Computed values

According to DFT-HSE06, ordered Hf0.5Zr0.5O2 (Pm) (SL with (m, n) = (1, 1)) has an average distance between Hf and its 7 nearest neighbours of 2.157 Å and an average distance between Zr and its 7 nearest neighbours of 2.165 Å.